Simulation summary

aminated monoclinic HfO2(001), with 3.8 bridging NH2 and 3.8 bridging OH per nm², recoil ejection of O from the surface, kick along the outward normal to the O atom, which has 2 O-Hf bonds to the surface and lies 1.25 Å below the highest atom, 1.06 nm² cell at 0 K, one trajectory after a recoil of 11.03 eV; r2SCAN molecular dynamics; outward normal displacement of O at t = 4.78 fs: 0.54 Å; outward normal displacement of O at t = 10.22 fs: 1.07 Å; outward normal displacement of O at t = 15.69 fs: 1.51 Å; outward normal displacement of O at t = 23.75 fs: 2.04 Å; outward normal displacement of O at t = 32.74 fs: 2.54 Å; outward normal displacement of O at t = 43.24 fs: 3.04 Å
clean W(110) surface after addition of 10.6 O/nm², recoil ejection of O from the surface, single trajectory, topmost O bonded to 3 W atoms of the slab and given 7.486 eV of kinetic energy along the outward normal, 0.85 nm² supercell, T = 0 K; r2SCAN molecular dynamics; outward normal displacement of O at t = 5.9 fs: 0.53 Å; outward normal displacement of O at t = 13.4 fs: 1.06 Å; outward normal displacement of O at t = 24.58 fs: 1.58 Å; outward normal displacement of O at t = 37.37 fs: 2.01 Å; outward normal displacement of O at t = 58.37 fs: 2.56 Å